First-principles data

## LiAu7O4 (C2/m)
mBJ results
hole mass (harmonic mean over directions): 0.374 m_e

## Pb2TiSnO6 (Amm2), +2.25% shear strain between [001] and [010]
MS2 results
remark: doubtful
hole mass (harmonic mean over directions): 0.691 m_e